Calculated properties

LaCoGa5 (No. 123) | r²SCAN | nearest neighbours (Co–Ga): 2.49 Å | nearest neighbours (La–Ga): 3.04 Å
Cu5SbCl12 (No. 12) | r²SCAN+rVV10 | nearest neighbours (Cu–Cl): 2.30 Å | nearest neighbours (Sb–Cl): 2.61 Å
CaLaGaGe (No. 38) | r²SCAN | nearest neighbours (Ga–Ge): 2.63 Å | nearest neighbours (Ca–Ga): 3.16 Å | nearest neighbours (La–Ge): 3.18 Å
ZrCo6Al5 (No. 65) | r²SCAN | nearest neighbours (Co–Al): 2.47 Å | nearest neighbours (Zr–Co): 2.56 Å
C14H11Cl2NO (No. 2) | r²SCAN+rVV10 | nearest neighbours (H–N): 1.01 Å | nearest neighbours (C–H): 1.08 Å | nearest neighbours (C–O): 1.23 Å | nearest neighbours (C–N): 1.36 Å | nearest neighbours (C–C): 1.38 Å | nearest neighbours (C–Cl): 1.73 Å
Ti2NbAuN (No. 123) | r²SCAN | nearest neighbours (Ti–N): 2.06 Å | nearest neighbours (Nb–N): 2.12 Å | nearest neighbours (Nb–Au): 2.92 Å
Rb3AlH6 (No. 225) | r²SCAN | nearest neighbours (Al–H): 1.77 Å | nearest neighbours (Rb–H): 2.64 Å
SrPa2S6 (No. 162) | r²SCAN+rVV10 | nearest neighbours (Pa–S): 2.64 Å | nearest neighbours (Sr–S): 3.02 Å
BaTb2S4 (No. 62) | r²SCAN+rVV10 | nearest neighbours (Tb–S): 2.71 Å | nearest neighbours (Ba–S): 3.19 Å
AlV3O6 (C2) | r²SCAN+U | nearest neighbours (Al–O): 1.79 Å | nearest neighbours (V–O): 1.89 Å
Sr2Ag2Au4Al (No. 139) | r²SCAN | nearest neighbours (Au–Al): 2.56 Å | nearest neighbours (Ag–Al): 2.63 Å | nearest neighbours (Sr–Au): 3.27 Å
C8H3ClN4S4 (No. 14) | r²SCAN+rVV10 | nearest neighbours (C–H): 1.08 Å | nearest neighbours (N–N): 1.32 Å | nearest neighbours (C–N): 1.33 Å | nearest neighbours (C–C): 1.34 Å | nearest neighbours (C–S): 1.70 Å | nearest neighbours (C–Cl): 1.71 Å
Sc2Pt4InAl (No. 164) | r²SCAN | nearest neighbours (Pt–Al): 2.61 Å | nearest neighbours (Pt–In): 2.66 Å | nearest neighbours (Sc–Pt): 2.85 Å
KPbCrF6 (P-31c) | r²SCAN+U | nearest neighbours (Cr–F): 1.92 Å | nearest neighbours (Pb–F): 2.48 Å | nearest neighbours (K–F): 2.57 Å
FeNi14Rh (No. 38) | r²SCAN | nearest neighbours (Ni–Ni): 2.45 Å | nearest neighbours (Fe–Ni): 2.48 Å | nearest neighbours (Ni–Rh): 2.49 Å
Y5Pd4Al (No. 123) | r²SCAN | nearest neighbours (Y–Pd): 3.01 Å | nearest neighbours (Y–Al): 3.14 Å
KNi3AlSi3O10(OH)2 (P1) | r²SCAN+U | nearest neighbours (H–O): 0.96 Å | nearest neighbours (Si–O): 1.59 Å | nearest neighbours (Al–O): 1.74 Å | nearest neighbours (Ni–O): 2.00 Å | nearest neighbours (K–O): 2.73 Å
VW5Mo6 (Immm) | r²SCAN | nearest neighbours (V–Mo): 2.71 Å | nearest neighbours (W–Mo): 2.71 Å
Sr3Pd4In2 (No. 12) | r²SCAN | nearest neighbours (Pd–In): 2.69 Å | nearest neighbours (Sr–Pd): 3.11 Å
Ba2Au6GeSb (C2/m) | r²SCAN | nearest neighbours (Au–Ge): 2.58 Å | nearest neighbours (Au–Sb): 2.82 Å | nearest neighbours (Ba–Au): 3.32 Å
Cs4Rb3KBr8 (No. 166) | r²SCAN+rVV10 | nearest neighbours (K–Br): 3.37 Å | nearest neighbours (Rb–Br): 3.42 Å | nearest neighbours (Cs–Br): 3.58 Å
AcInTeO6 (No. 163) | r²SCAN | nearest neighbours (Te–O): 1.93 Å | nearest neighbours (In–O): 2.16 Å | nearest neighbours (Ac–O): 2.54 Å
Mg2CuZn2 (Cmc21) | r²SCAN | nearest neighbours (Cu–Zn): 2.52 Å | nearest neighbours (Mg–Cu): 2.64 Å
LaZn5 (No. 191) | r²SCAN | nearest neighbours (Zn–Zn): 2.62 Å | nearest neighbours (La–Zn): 3.13 Å
Sr2Ca8Mg (No. 123) | r²SCAN | nearest neighbours (Ca–Mg): 3.42 Å | nearest neighbours (Ca–Ca): 3.78 Å | nearest neighbours (Sr–Ca): 4.01 Å
SrCaPdSi3 (No. 69) | r²SCAN | nearest neighbours (Pd–Si): 2.35 Å | nearest neighbours (Si–Si): 2.36 Å | nearest neighbours (Ca–Si): 3.25 Å | nearest neighbours (Sr–Pd): 3.26 Å
Cs2PaNpS4 (P2/m) | r²SCAN+rVV10 | nearest neighbours (Pa–S): 2.76 Å | nearest neighbours (Np–S): 2.83 Å | nearest neighbours (Cs–S): 3.44 Å
CuHg3S4 (No. 31) | r²SCAN | nearest neighbours (Cu–S): 2.26 Å | nearest neighbours (Hg–S): 2.55 Å
Rb2Pb(OH)6 (R-3) | r²SCAN | nearest neighbours (O–H): 0.98 Å | nearest neighbours (Pb–O): 2.19 Å | nearest neighbours (Rb–O): 2.90 Å
MnRhPdZn (No. 216) | r²SCAN | nearest neighbours (Mn–Pd): 2.63 Å | nearest neighbours (Rh–Zn): 2.63 Å
Nb5Rh6Sn (No. 65) | r²SCAN | nearest neighbours (Nb–Rh): 2.76 Å | nearest neighbours (Rh–Sn): 2.78 Å
K9InSe7 (No. 14) | r²SCAN+rVV10 | nearest neighbours (Se–Se): 2.45 Å | nearest neighbours (In–Se): 2.58 Å | nearest neighbours (K–Se): 3.17 Å